DFT results

Q: What does r²SCAN give for hexagonal Ho₂In (No. 194)?
A: The bulk modulus is 60 GPa.

Q: What does r2SCAN+U give for triclinic YFeW₂O₈ (No. 2)?
A: The bulk modulus is 138 GPa.

Task: estimate the r²SCAN result for orthorhombic Cu₈As (No. 63).
Answer: bulk modulus 147 GPa

Q: What does r²SCAN give for monoclinic Pd₅Si (No. 12)?
A: The bulk modulus is 176 GPa.

Q: What does r2SCAN+rVV10 give for trigonal LiAgTiF₆ (No. 163)?
A: The bulk modulus is 46 GPa.

Q: What does r²SCAN give for Ni2GaO4 (Fd-3m)?
A: The bulk modulus is 215 GPa.

Q: What does r2SCAN+rVV10 give for orthorhombic Ac₂MnO₅ (No. 62)?
A: The bulk modulus is 137 GPa.

Task: estimate the r²SCAN result for orthorhombic BaPd₃Au₂ (No. 65).
Answer: bulk modulus 108 GPa

Task: estimate the r2SCAN+rVV10 result for Ag2GaAlO4 (P-3m1).
Answer: bulk modulus 172 GPa

Task: estimate the r²SCAN result for cubic Eu₃PbO (No. 221).
Answer: bulk modulus 53 GPa

Q: What does r²SCAN give for cubic AuCd₂ (No. 225)?
A: The bulk modulus is 72 GPa.

Task: estimate the r²SCAN result for AgCuGeSe3 (Cc).
Answer: bulk modulus 59 GPa

Task: estimate the r2SCAN+rVV10 result for AgTeO3 (P21/m).
Answer: bulk modulus 90 GPa

Q: What does r²SCAN give for hexagonal MgNb₂B₆ (No. 191)?
A: The bulk modulus is 250 GPa.

Task: estimate the r2SCAN+rVV10 result for monoclinic Mg₂Ge₃O₈ (No. 12).
Answer: bulk modulus 165 GPa

Task: estimate the r²SCAN result for CaRhAs2 (Pnma).
Answer: bulk modulus 69 GPa

Q: What does r²SCAN give for Y4HfN4 (I4/m)?
A: The bulk modulus is 143 GPa.

Q: What does r²SCAN give for orthorhombic Ta₂Ge (No. 62)?
A: The bulk modulus is 210 GPa.

Experiment gives B (phase not stated) a bulk modulus of 178 GPa (isothermal).
Q: What does r2SCAN+rVV10 give for α-rhombohedral elemental boron?
A: The bulk modulus is 217 GPa.

Q: What does r2SCAN+D4 give for rhombohedral YSbSe₃ (No. 160)?
A: The bulk modulus is 33 GPa.

Task: estimate the GGA-PBEsol result for cubic LiTb₁₆P₁₅ (No. 229).
Answer: bulk modulus 87 GPa

Q: What does r²SCAN give for orthorhombic PtAsS (No. 29)?
A: The bulk modulus is 114 GPa.

Q: What does r²SCAN give for triclinic La₂₇RhPt₁₇ (No. 1)?
A: The bulk modulus is 63 GPa.

Q: What does r²SCAN give for monoclinic Ta₆W₃Re (No. 11)?
A: The bulk modulus is 253 GPa.